## Ni substituting for Ru at the coincidence interface of RuAl(110) with Ti-terminated TiN(111), on the most strongly compressed Ru site, 1.64 nm²/solute, 13:21 matched surface cells, rotated 11.3°, TiN strained by 1.7%/-1.2%
r²SCAN results
remark: not checked against measurements; an idealized interface, with no sites tried inside the TiN
segregation energy from a substitutional site in bulk RuAl (negative if bound): -0.02 eV